1. rhombohedral AgBr3Co (No. 161): r²SCAN+rVV10 volume 23.6 Å³ per atom
2. triclinic BaRh2S6Si (No. 2): r2SCAN volume 22.2 Å³ per atom
3. triclinic Au2HfO5 (No. 1): r2SCAN volume 13.3 Å³ per atom
4. Sr2FeRuO6 (C2/m): r²SCAN+U volume 12.1 Å³ per atom
5. tetragonal Ge6Nb (No. 139): r2SCAN volume 19.1 Å³ per atom
6. trigonal P2Ru2S (No. 164): r²SCAN+rVV10 volume 15.1 Å³ per atom
7. monoclinic Cu2GaGe (No. 11): r2SCAN volume 15.5 Å³ per atom
8. orthorhombic CaLa2Se6Zr (No. 58): r2SCAN volume 26.7 Å³ per atom
9. tetragonal CsSe2V (No. 98): r²SCAN+rVV10 volume 36.9 Å³ per atom
10. monoclinic Ga2O6TiZn (No. 8), spin polarisation off: r2SCAN volume 10.4 Å³ per atom
11. orthorhombic Ag4Ca3Si3 (No. 38): r2SCAN volume 20.4 Å³ per atom
12. tetragonal Cr2CuV (No. 123): r2SCAN volume 13.3 Å³ per atom
13. Ba2PtSiO6 (R-3m): r2SCAN volume 12.9 Å³ per atom
14. trigonal Ge2Sn3 (No. 147): r2SCAN volume 30.2 Å³ per atom
15. orthorhombic Al2Ni2O5 (No. 51): r²SCAN+U+rVV10 volume 9.3 Å³ per atom
16. triclinic Al3La3O18ReSr3Ti2 (No. 2): HSE06 volume 11.4 Å³ per atom
17. trigonal CrCu2Nb2S6 (No. 164): r²SCAN+rVV10 volume 17.1 Å³ per atom
18. orthorhombic Au4O4Zr (No. 71): r2SCAN volume 15.9 Å³ per atom
19. triclinic Al2N5PZn2 (No. 1): r²SCAN+rVV10 volume 10.4 Å³ per atom
20. rhombohedral AsLiMoS (No. 160): r²SCAN+rVV10 volume 16.0 Å³ per atom
21. rhombohedral Ni3O5V (No. 166): r²SCAN+U volume 10.0 Å³ per atom
22. MgCr2S4 (Fd-3m): r2SCAN volume 18.8 Å³ per atom
23. orthorhombic NiO3Sn (No. 63): r²SCAN+U volume 10.8 Å³ per atom
24. tetragonal HgLi2Te2 (No. 122): r²SCAN+rVV10 volume 28.4 Å³ per atom